Measurements on MnAs (P63/mmc) find a density of 6.3 g/cm³. When NiAs-type manganese arsenide is calculated with r²SCAN, the crystallographic density Dx is 6.20 g/cm^3 and the energy relative to competing phases is -65 meV per atom.

We ran r²SCAN on Na2FeF4 (#55) and found that its crystallographic density Dx is 3.45 g/cm^3, its energy relative to competing phases is 27 meV per atom and its E_coh is 4.20 eV atom⁻¹.

When LaBi2O4Cl (P4/mmm) is calculated with r²SCAN, the crystallographic density Dx is 7.62 g/cm^3, the energy relative to competing phases is -38 meV per atom and the E_coh is 4.82 eV atom⁻¹.

In the lab, LiOH (P4/nmm) shows a density of 1430 kg/m³. When LiOH (lithium hydroxide) (#129) is calculated with optB86b-vdW, the crystallographic density Dx is 1.49 g/cm^3 and the energy relative to competing phases is -63 meV per atom.

We ran r²SCAN on Ta2V3Os2Si (#6) and found that its crystallographic density Dx is 13.14 g/cm^3, its E_coh is 6.71 eV atom⁻¹ and its DOS at EF is 1.07 per eV per atom.

When MnVF4 (#65) is calculated with GGA-PBE, the crystallographic density Dx is 3.84 g/cm^3 and the E_coh is 4.71 eV atom⁻¹.

When ScOsSi (#189) is calculated with GGA-PBE, the crystallographic density Dx is 9.41 g/cm^3, the energy relative to competing phases is -94 meV per atom, the E_coh is 6.51 eV atom⁻¹ and the DOS at EF is 0.26 per eV per atom.

We ran r²SCAN+rVV10 on LiAuSe (#67) and found that its crystallographic density Dx is 7.38 g/cm^3, its energy relative to competing phases is 64 meV per atom and its E_coh is 3.39 eV atom⁻¹.

We ran r²SCAN on LiCrH2 (#129) and found that its crystallographic density Dx is 3.08 g/cm^3, its E_coh is 2.56 eV atom⁻¹ and its DOS at EF is 0.17 per eV per atom.

In experiments on La2S3 (phase not stated), the density is 4.911 g/cm³ and the cohesive energy is 6.04 eV per atom (heats of formation). We ran r²SCAN+rVV10 on La2S3 (lanthanum sesquisulfide) (#36) and found that its crystallographic density Dx is 4.88 g/cm^3, its energy relative to competing phases is 83 meV per atom and its E_coh is 5.99 eV atom⁻¹.

When LaCrSbO6 (#15) is calculated with r²SCAN+U, the crystallographic density Dx is 5.65 g/cm^3 and the energy relative to competing phases is 23 meV per atom.

In experiments on NdCoO3 (Pnma), the density is 7.738 g/cm³ (perovskite, from unit-cell volume). We ran r²SCAN+U on orthorhombic neodymium cobaltite and found that its crystallographic density Dx is 7.74 g/cm^3.

When Ca3Mn4Si4 (#139) is calculated with r²SCAN, the crystallographic density Dx is 3.54 g/cm^3, the energy relative to competing phases is 5 meV per atom, the E_coh is 3.94 eV atom⁻¹ and the DOS at EF is 0.18 per eV per atom.

When Ra2CdH6 (#225) is calculated with r²SCAN, the crystallographic density Dx is 6.39 g/cm^3, the energy relative to competing phases is 32 meV per atom and the E_coh is 2.33 eV atom⁻¹.

We ran rev-vdW-DF2 on Y2GeI2 (R-3m) and found that its crystallographic density Dx is 5.22 g/cm^3 and its energy relative to competing phases is -47 meV per atom.

When Os8IrB (#187) is calculated with GGA-PBE, the crystallographic density Dx is 21.16 g/cm^3, the energy relative to competing phases is 22 meV per atom, the E_coh is 8.11 eV atom⁻¹ and the DOS at EF is 0.59 per eV per atom.

When BaCuSb (#194) is calculated with r²SCAN+rVV10, the crystallographic density Dx is 6.22 g/cm^3, the energy relative to competing phases is -22 meV per atom, the E_coh is 3.89 eV atom⁻¹ and the DOS at EF is 0.06 per eV per atom.

When CrAg6Ge6 (#164) is calculated with GGA-PBE, the crystallographic density Dx is 7.86 g/cm^3, the energy relative to competing phases is 214 meV per atom, the E_coh is 3.00 eV atom⁻¹ and the DOS at EF is 0.41 per eV per atom.

We ran r²SCAN+U on MnZrV2O8 (#119) and found that its crystallographic density Dx is 4.34 g/cm^3 and its energy relative to competing phases is 5 meV per atom.

Experimentally, BaBrF (P4/nmm) has a density of 4.96 g/cm³ (tetragonal). We ran r²SCAN on matlockite-type barium fluorobromide (#129) and found that its crystallographic density Dx is 5.13 g/cm^3 and its energy relative to competing phases is -66 meV per atom.

When SiF3 (P21/c) is calculated with r²SCAN+rVV10, the crystallographic density Dx is 2.54 g/cm^3, the energy relative to competing phases is 64 meV per atom and the E_coh is 4.99 eV atom⁻¹.

When Cu2CdI4 (#121) is calculated with GGA-PBE, the crystallographic density Dx is 5.12 g/cm^3, the energy relative to competing phases is 8 meV per atom and the E_coh is 2.21 eV atom⁻¹.

We ran r²SCAN+U on KAgNiF6 (F-43m) and found that its crystallographic density Dx is 4.06 g/cm^3 and its energy relative to competing phases is 57 meV per atom.

When Ti2FeAu2 (#139) is calculated with r²SCAN, the crystallographic density Dx is 11.53 g/cm^3, the energy relative to competing phases is 46 meV per atom, the E_coh is 4.53 eV atom⁻¹ and the DOS at EF is 0.60 per eV per atom.